{"compound": "(111) face of bare copper", "system": "ordered monolayer of the carboxylic acid C13H10O2 (R-COOH → RCOO* + ½ H2, R = biphenyl-4-yl), 5.21 molecules/nm², 2 per cell", "method": "optB88-vdW on rev-vdW-DF2 geometries", "remark": "not checked against measurements", "ΔE_rxn per molecule (vs uncoated surface + gas, negative if favourable) [eV]": -1.52}